First-principles data

Task: estimate the hybrid DFT (HSE06) result for Cs2MgScCl6 [P-6m2].
Answer: calculated minimum direct band gap 1.79 eV

Task: estimate the hybrid DFT (HSE06) result for CI$_{6}$Cl$_{3}$ [Cm, No. 8].
Answer: calculated minimum direct band gap 1.82 eV

Task: estimate the DFT (PBE) result for hafnium osmium iridium antimonide (Hf$_{4}$Os$_{3}$Ir$_{2}$Sb$_{4}$) [P$\bar{4}$2m, No. 111] (no spin).
Answer: calculated minimum direct band gap 0.06 eV

Q: What does hybrid DFT (HSE06) give for Cs2PbZnF6 [Fm-3m]?
A: The calculated minimum direct band gap is 6.48 eV.

Q: What does r²SCANh give for copper magnesium zirconium oxide (Cu$_{2}$MgZrO$_{4}$) [P2/m, No. 10]?
A: The calculated minimum direct band gap is 2.89 eV and the calculated density is 5.06 g/cm^3.

Q: What does hybrid DFT (HSE06) give for radium lanthanum rhenium oxide (Ra$_{2}$LaReO$_{6}$) [Fm$\bar{3}$m, No. 225]?
A: The calculated minimum direct band gap is 1.20 eV, the calculated density is 8.92 g/cm^3 and the energy relative to competing phases is -11 meV/atom.

Task: estimate the hybrid DFT (HSE06) result for Cs$_{2}$HgBr$_{2}$Cl$_{2}$ [I4/mmm, No. 139].
Answer: calculated minimum direct band gap 3.33 eV and calculated band gap with SOC 2.48 eV

Q: What does hybrid DFT (HSE06) give for TlAu3S2 [P-3m1]?
A: The calculated minimum direct band gap is 2.01 eV.

Q: What does DFT (PBE) give for PbF2 [Cmcm]?
A: The calculated minimum direct band gap is 3.88 eV.
Experimentally, PbF2 (cubic, Fm-3m) has a band gap of 5.0 eV.

Task: estimate the hybrid DFT (HSE06) result for Na$_{2}$Al$_{2}$As$_{2}$O [P$\bar{6}$m2, No. 187].
Answer: calculated minimum direct band gap 2.74 eV

Q: What does hybrid DFT (HSE06) give for PdTeCl$_{2}$ [P$\bar{1}$, No. 2]?
A: The calculated minimum direct band gap is 1.84 eV.

Task: estimate the r²SCAN+rVV10 result for Ca2CuO2Br2 [I4/mmm].
Answer: calculated minimum direct band gap 1.20 eV

Q: What does r²SCAN+rVV10 give for NaEuPO$_{4}$ [P3m1, No. 156]?
A: The calculated minimum direct band gap is 0.74 eV.

Q: What does hybrid DFT (HSE06) give for sodium bismuth sulfide (Na$_{5}$BiS$_{4}$) [Immm, No. 71]?
A: The calculated minimum direct band gap is 2.49 eV.

Q: What does hybrid DFT (HSE06) give for Sr$_{2}$ScSbO$_{6}$ [C2/m, No. 12]?
A: The calculated minimum direct band gap is 5.68 eV, the calculated density is 5.61 g/cm^3 and the energy relative to competing phases is -97 meV/atom.
As measured, Sr2ScSbO6 (tetragonal) has a density of 5.49 g/cm³.

Q: What does hybrid DFT (HSE06) give for Ba$_{2}$SbTe [C2/m, No. 12]?
A: The calculated minimum direct band gap is 0.56 eV.

Task: estimate the HSE06+D3 result for Gd$_{2}$CBr$_{2}$ [P$\bar{3}$m1, No. 164].
Answer: calculated minimum direct band gap 1.00 eV and calculated density 6.87 g/cm^3

Task: estimate the DFT (r2SCAN) result for Zn$_{2}$TiGeN$_{4}$ [I$\bar{4}$, No. 82].
Answer: calculated minimum direct band gap 3.18 eV

Task: estimate the DFT (r2SCAN) result for cobalt fluoride (CoF$_{4}$) [I$\bar{4}$3m, No. 217].
Answer: calculated minimum direct band gap 2.22 eV

Task: estimate the r²SCAN+rVV10 result for RbLuS2 [P-3m1].
Answer: calculated minimum direct band gap 2.99 eV

Task: estimate the HSEsol result for MgTiS$_{2}$Cl$_{2}$ [P$\bar{3}$m1, No. 164].
Answer: calculated minimum direct band gap 1.22 eV, calculated density 2.66 g/cm^3 and energy relative to competing phases 23 meV/atom

Q: What does HSEsol give for ThTe$_{2}$Se [P2$_{1}$/m, No. 11]?
A: The calculated minimum direct band gap is 1.36 eV, the calculated density is 7.11 g/cm^3 and the energy relative to competing phases is 99 meV/atom.

Task: estimate the r²SCANh result for scotlandite (PbSO$_{3}$).
Answer: calculated minimum direct band gap 4.43 eV, calculated band gap with SOC 3.83 eV, calculated density 6.51 g/cm^3 and energy relative to competing phases 112 meV/atom
In experiments on it, the density is 6.4 g/cm³ (scotlandite, monoclinic, calculated from X-ray cell).

Task: estimate the hybrid DFT (HSE06) result for PtSiS [Pca2$_{1}$, No. 29].
Answer: calculated minimum direct band gap 2.30 eV

Task: estimate the PBE0 result for NaLiGeF6 [P312].
Answer: calculated minimum direct band gap 9.76 eV, calculated density 3.26 g/cm^3 and energy relative to competing phases -4 meV/atom

Task: estimate the DFT (r2SCAN) result for potassium copper iron sulfide (K$_{3}$Cu$_{4}$Fe$_{2}$S$_{6}$) [C2/m, No. 12].
Answer: calculated minimum direct band gap 0.99 eV

Task: estimate the r²SCAN0 result for Cs2NaAlF6 [Fm-3m].
Answer: calculated minimum direct band gap 10.74 eV, calculated density 4.56 g/cm^3 and energy relative to competing phases 17 meV/atom

Q: What does hybrid DFT (HSE06) give for lithium molybdenum oxide (Li$_{2}$MoO$_{4}$) [C2/c, No. 15]?
A: The calculated minimum direct band gap is 5.87 eV.

Task: estimate the r²SCAN+U result for strontium iron tungsten oxide (Sr$_{2}$FeWO$_{6}$) [P2$_{1}$/c, No. 14].
Answer: calculated minimum direct band gap 1.65 eV

Task: estimate the hybrid DFT (HSE06) result for FrBaSb [P4/nmm].
Answer: calculated minimum direct band gap 1.41 eV

Task: estimate the r²SCANh result for strontium yttrium titanium oxide (SrY$_{2}$TiO$_{6}$) [P2$_{1}$, No. 4].
Answer: calculated minimum direct band gap 4.75 eV and calculated density 5.25 g/cm^3

Task: estimate the hybrid DFT (HSE06) result for Pd$_{2}$P$_{2}$O$_{7}$ [C2/m, No. 12].
Answer: calculated minimum direct band gap 3.17 eV